Calculated properties

crystal  system  theory  remark  surface density of contacts between the film's Sc and the electrode's Ta [per nm²]  minimum Sc(film)–Ta(electrode) interatomic distance d$_{min}$ [Å]  mean contact distance between the film's scandium and the electrode's tantalum atoms [Å]
shorted thin-film capacitor of wurtzite-structured Al$_{0.75}$Sc$_{0.25}$N(0001) with C-terminated TaC(111) as top and bottom electrodes  8 cation planes thick, ordered alloy with zigzag chains of the rarer cation, rock-salt TaC strained to fit the film, abrupt single-domain model, at the interface that the polarization points away from  r2SCAN+rVV10  not checked against measurements  8.4  3.21  3.22
wurtzite-phase Al$_{0.67}$Sc$_{0.33}$N(0001) layer between two tantalum (110) contacts held at the same potential  8 cation planes thick, ordered alloy with zigzag chains of the rarer cation, bcc Ta strained to fit the film, single domain, at the interface that the polarization points away from  r2SCAN+rVV10  not checked against measurements; the electrode is strained by up to 5.2%; an interface reacted  13.3  2.85  3.18